First-principles data

- clean Cr2O3(01-12) surface, reaction Cr(CH3COO)* + CH3COOH(g) → Cr(CH3COO)2* + H* (on O) at a top Cr atom (originally bonded to 5 O), surface area of 1.32 nm² per cell: RPBE//r2SCAN+rVV10 (remark: not checked against measurements; a state may be metastable) reaction energy of the ligand's uptake -0.87 eV
- F/Si(100)-(2×1) (two F per dimer, one on each atom), one impact of a neutral 25 eV Ne atom, normal incidence, impact parameter 1.31 Å to Si (2.5 Å below the top) and 0.63 Å to another Si (3.9 Å below the top), slab at 0 K, depths below the host's highest atom, negative above it: r2SCAN molecular dynamics (remark: one trajectory, not a mean) depth of the projectile (at 26.3 fs) 0.46 Å, depth of the projectile (at 30.7 fs) 1.11 Å, depth of the projectile (at 45.9 fs) 2.77 Å, depth of the projectile (at 69.8 fs) 2.49 Å, depth of the projectile (at 214.7 fs) 3.55 Å, depth of the projectile (at 343.7 fs) 3.03 Å
- MFM capacitor at 0 V (ferroelectric: Pca21 HfO2 (001), both electrodes: Co-terminated CoSi2 (001)), 8 cation planes thick, fluorite-type CoSi2 strained to fit the film, abrupt single-domain model, polarization counted from cubic fluorite, polarized from bottom to top, with one O moved from the film's outermost layer into the electrode at the bottom interface, one per 52 Å², neutral cell, planes counted from the interface that the polarization points away from: r2SCAN+rVV10 (remark: not checked against measurements; the electrode is strained by up to 5.6%) mean cation Bader charge in cation plane 1 2.51 e, mean cation Bader charge in cation plane 2 2.65 e, mean cation Bader charge in cation plane 3 2.66 e, mean cation Bader charge in cation plane 4 2.66 e, mean cation Bader charge in cation plane 5 2.66 e, mean cation Bader charge in cation plane 6 2.66 e
- pristine Ir(111) slab, band of the skeletal bend at Si bonded to three F and Ir (mixed with the Ir-Si stretch of Si bonded to three F and Ir; the higher in wavenumber of 2 such; one mode per cell) at the reacting site before the step F* + SiF3* → SiF4 (earlier: SiF4 dissociates at its bond to F), in-plane cell area of 1.0 nm²: r2SCAN+rVV10 (remark: such values missed their lab check in r2SCAN+rVV10) harmonic wavenumber 454 cm-1
- Zr in place of one Ta atom 0.8 Å below the Si-terminated TaSi2(10-12) surface: RPBE on rescaled rev-vdW-DF2 geometries (remark: the same calculation in rev-vdW-DF2 missed its lab check on pure metals) substitution energy (Zr taken from solid Zr, Ta returned to solid Ta) -0.43 eV, segregation energy (from the like site 4.2 Å deep, negative if this site is favored) -0.39 eV
- the reaction Cu(Me-amd)* → Cu* + Me-amd* on Al-terminated θ-CuAl2(001) precovered with 2.2 Me-amd per nm², 1.83 nm² cell, Me-amd: N,N'-dimethylacetamidinate: rev-vdW-DF2 (remark: the layer has a lower arrangement that the search missed; the saddle has no imaginary mode on a rigid slab; the surface itself rearranges) Cu-N distance in the transition state (breaking bond) 2.50 Å, zero-point correction to the forward barrier 0.00 eV
- bare ZrN(100) following hydrogen adsorption, 28.6 × 10¹⁴ cm⁻² H added, reaction 1/2 H2(g) → H(surface), surface area of 0.84 nm² per cell: rev-vdW-DF2//r2SCAN+rVV10 (remark: not checked against measurements; a rebuilt layer, which a real surface needn't reach) mean reaction energy (from zero up to this coverage) -0.02 eV, mean reaction energy (from 19.1 per nm² up to this coverage) -0.02 eV
- monoclinic HfO2 in P21/c, #14, defect pair of a C dopant on an O site and a Nb dopant on a Hf site (C_O–Nb_Hf), q = +2, S = 1/2, 3-fold coordinated O site with a mean Hf–O distance of 2.08 Å, approximate C1 symmetry: DD-PBE0 on HSE06 geometries net spin on all the C atoms 0.64 electrons, net spin on all the Hf atoms 0.03 electrons, net spin on all the Nb atoms 0.08 electrons, net spin on all the O atoms 0.25 electrons
- cubic BAs in F-43m, #216, Mg dopant on a B site (Mg_B), q = -1: PBEsol (partly with r2SCAN force constants) + T-matrix (remark: not checked against measurements) lowest resonant phonon-scattering frequency (sharp or broad, from the scattering phase shifts) 2.9 THz
- isolated Cu adatom on 1 ML pseudomorphic Pd/Cu(111): r2SCAN+rVV10 (remark: not checked against measurements; the adatom is metastable, as it's lower once it enters or rearranges the surface; the adatom is partly embedded, or the surface buckles under it; the added element's arrangement is assumed) barrier for exchange with a surface atom 0.904 eV
- Li migration along the Σ5 (310)[001] symmetric tilt grain boundary in fcc Rh: RPBE (remark: the same calculation in r2SCAN missed its lab check) segregation energy from its most stable site in bulk Rh (negative if bound) -0.32 eV
- Mn substituting for Co at the coincidence interface of B20 CoSi(001) with O-terminated α-quartz SiO2(0001), one solute atom per 1.54 nm², matched at 8:7 surface cells, rotated by 0°, SiO2 strained by 2.9% and 1.8%: PBEsol (remark: the same calculation in r2SCAN missed its lab check; an idealized interface, with no sites tried inside the SiO2; the partner has distorted; the host has moments that may be an artifact; the interface was relaxed in a higher electronic state; the conductor would break within itself first; the fracture surfaces are metastable; the bare oxygen-rich face may have a lower form) Rice-Wang change in the work of separation per solute atom (negative if embrittling) (solute on the CoSi fracture surface) 0.21 eV